| Crystal | System | Method | Remark | Result |
|---|---|---|---|---|
| a-HfO2 (6.7 OH/nm²) | reaction O-H* + Si2H6 → O-SiH2(SiH3)* + H2, A = 1.19 nm² per cell | optB88-vdW//r²SCAN+rVV10 | not checked against measurements; one patch of a glass that a learned potential made | reaction energy (from the separated reactants to the adsorbed products) -0.73 eV; reaction energy (from the separated reactants to the separated products) -0.61 eV; desorption energy of the gaseous product 0.12 eV |
| bare W(110) | bis(tert-butylimido)bis(dimethylamido)molybdenum adsorbed on a full inhibitor layer of aniline (bound by aniline → C6H6N* + ½ H2; 2.7 per nm²), less one molecule per cell,, 1.48 nm² cell | optB88-vdW//r²SCAN+rVV10 | not checked against measurements | molecular adsorption energy (negative if bound) -1.36 eV |
| bare TiN(100) | reaction RuO4 → RuO3* + O* at a full inhibitor layer of 1-hexyne (bound by BuCCH → C6H9* + ½ H2; 5.6 per nm²), 1.78 nm² cell | r²SCAN+rVV10 | not checked against measurements; a surface atom is drawn up, over an unknown barrier; other bonds change too; the inhibitors move aside, over an unknown barrier | reaction energy (from the separated reactants to the adsorbed products) -6.48 eV |
| a-SiO2 (4.1 OH/nm²) | reaction O-H* + Si(NCO)4 → O-Si(NCO)3* + HNCO at a full inhibitor layer of (dimethylamino)trimethylsilane (bound by SiMe3(NMe2) + H* → SiC3H9* + C2H7N; 2.8 per nm²), less one molecule per cell,, supercell area 1.45 nm², p_gas = 10 Pa | transition-state theory on optB88-vdW//r²SCAN+rVV10 | not checked against measurements; one patch of a glass that a learned potential made; the slab has a lower form; with estimated vibrations | Arrhenius activation energy of the reaction from the adsorbed state (250 °C) 1.52 eV; log10 of the rate constant of the reaction from the adsorbed state in s⁻¹ (250 °C) -3.5; log10 of the reverse rate constant in s⁻¹ (250 °C) -1.5; log10 of the rate constant of desorption of the gaseous product in s⁻¹ (250 °C) 12.8; log10 of the reaction probability per collision (250 °C) -11.7 |
| pristine Ru(0001) | dicarbonyl(cyclopentadienyl)cobalt adsorbed on a full inhibitor layer of acetic acid (bound by AcOH → C2H3O2* + ½ H2; 7.6 per nm²), less one molecule per cell,, A = 1.57 nm² per cell | r²SCAN+rVV10 | not checked against measurements | molecular adsorption energy (negative if bound) -0.52 eV |
| bare Cu(111) | reaction MoO2(acac)2 → C10H13MoO6* + H* (by C-H scission; MoO2(acac)2 = bis(acetylacetonato)dioxomolybdenum), 1.48 nm² cell | optB88-vdW//r²SCAN+rVV10 | r2SCAN+rVV10 missed its lab check on barriers; from a constrained structure, not a true saddle | activation barrier (from the adsorbed state) 1.06 eV; transition-state energy (relative to the separated reactants) -0.55 eV |